First-principles data

* Hf2TaS5Te (P3m1), selenium atom occupying a sulfur lattice site (site 4 of 5), substitution level 1/20: r2SCAN+D3(BJ) energy of substitution 0.56 eV
* Sr2NiCuP2 (P-6m2), (11-20) slab, thickness t = 5.9 Å: AM05 E_vac − E_F 2.78 eV